r2SCAN+rVV10 on rescaled rev-vdW-DF2 geometries predicts that the Mg_Ni defect 2.1 Å beneath the Al/Ni-terminated (110) surface of NiAl (remark: the same calculation in rev-vdW-DF2 missed its lab check on pure metals) has a ΔE for host + Mg(s) → host with Mg replacing one Ni + Ni(s, ferromagnetic) of 1.87 eV and a segregation energy relative to the equivalent site 4.2 Å below the surface (negative if this site is favored) of -0.31 eV. DFT-r2SCAN predicts that Cu substituting for W in amorphous W36Si14N50 (sample mean, one value per site) (remark: not checked against measurements; a learned potential made the glass; the glass settled further at some sites) has a substitutional formation energy referenced to bulk Cu and bulk W of 0.22 eV. rev-vdW-DF2 gives Si-terminated MnP-type RhSi(011) with one Si atom replaced by As at a depth of 1.4 Å (indexed with b < a < c) (remark: this method missed its lab check on pure metals) an E_form(As_Si) with respect to AsH3(g) − 3/2 H2(g) and solid Si of -0.26 eV and a segregation energy relative to the equivalent site 4.2 Å below the surface (negative if this site is favored) of -0.17 eV. BEEF-vdW on rescaled rev-vdW-DF2 geometries gives the Ta_Co defect 0.2 Å beneath the Al/Co-terminated (110) surface of CoAl (remark: the same calculation in rev-vdW-DF2 missed its lab check on pure metals) a ΔE for host + Ta(s) → host with Ta replacing one Co + Co(s, ferromagnetic) of 1.62 eV.